Computed values

According to r²SCAN-D4//ωB97X-D3(BJ), the gas-phase ion-pair formation e⁻ + AlCl2(OPh) → AlCl2⁺ + OPh⁻ + e⁻ (remark: not checked against measurements) has a thermodynamic threshold energy at 0 K of 9.64 eV.
According to CCSD(T)//ωB97X-D3(BJ), the gas-phase dissociative ionization e⁻ + SiF2(NHMe) → SiF2⁺ + NHMe + 2 e⁻ (remark: not checked against measurements) has a thermodynamic threshold energy at 0 K of 13.04 eV.
According to ωB97M-V//ωB97X-D3(BJ), the Ca⁺ + OH + 2e⁻ product channel in the electron ionization of gas-phase Ca(OH) (remark: not checked against measurements) has a thermodynamic threshold energy at 0 K of 10.06 eV.
At the r²SCAN-D4//ωB97X-D3(BJ) level, the SiH$_2$⁻ + SiH channel of dissociative attachment to Si$_2$H$_3$ in the gas phase (parent molecule: disilenyl radical) (remark: not checked against measurements) shows a thermodynamic threshold energy at 0 K of 1.41 eV.
At the B2GP-PLYP-D3(BJ)//ωB97X-D3(BJ) level, the gas-phase dissociative ionization e⁻ + GaMe(OtBu) → Ga(OtBu)⁺ + CH3 + 2 e⁻ (remark: not checked against measurements) shows a thermodynamic threshold energy at 0 K of 9.64 eV.
According to ωB97M-V//ωB97X-D3(BJ), the gas-phase dissociative electron attachment e⁻ + SbH2(NCO) → SbH(NCO) + H⁻ (remark: not checked against measurements) has a thermodynamic threshold energy at 0 K of 1.92 eV.
At the B2GP-PLYP-D3(BJ)//ωB97X-D3(BJ) level, the CuCl⁻ + PH$_3$ channel of dissociative attachment to CuCl(PH$_3$) in the gas phase (remark: not checked against measurements) shows a thermodynamic threshold energy at 0 K of 0.55 eV.
At the B2GP-PLYP-D3(BJ)//ωB97X-D3(BJ) level, dissociative electron attachment to gas-phase CHClI yielding H⁻ and CClI (remark: not checked against measurements) shows a thermodynamic threshold energy at 0 K of 3.28 eV.